When Sb2Ga2SSe5 (Cm, No. 8) is calculated with r²SCAN+D3(BJ), the lattice constant a is 19.81 Å, the lattice constant b is 3.734 Å, the lattice constant c is 6.876 Å, the density is 5.532 g/cm³, the mean distance to the nearest neighbour is 2.586 Å and the β of the conventional cell is 107.1 °.

We ran PET-OMAD-S (machine-learned potential) on LiZrRhSn (F-43m, No. 216) and found that its bulk modulus is 126 GPa.

We ran optPBE-vdW on the YNi2Zn4(001) surface (P42/mnm, No. 136) (film thickness 10.1 Å) (remark: doubtful: it includes the strain energy of another functional's geometry) and found that its surface energy is 1.39 J/m2.

When a neutral Ge vacancy (V_{Ge}) in Sr2Pd3Ge (R-3m, No. 166) (pure-element reservoirs, 24-atom supercell) is calculated with r2SCAN meta-GGA, the formation energy is 2.29 eV.

When the ZrTaN3(100) surface (Pnma, No. 62) (film thickness 11.4 Å) is calculated with r²SCAN+D3(BJ)-ATM, the surface energy is 1.46 J/m2.

When a neutral Ru-on-La antisite in SrLaRu2Ge2 (P4mm) (24-atom cell, from the pure elements) is calculated with PET-OMat-S (machine-learned potential), the formation energy is 3.72 eV.

We ran r²SCAN+D4 on substitutional Sb on the Te site (Sb_{Te}) (next to 3 Hg and 1 Zn) in Hg2Zn2S3Te (Pm, No. 6) (1 in every 4 substituted) and found that its substitution energy is 0.87 eV.

When Au3VSe4 (P-43m) is calculated with DFT (PBEsol), the formation energy is -0.21 eV/atom.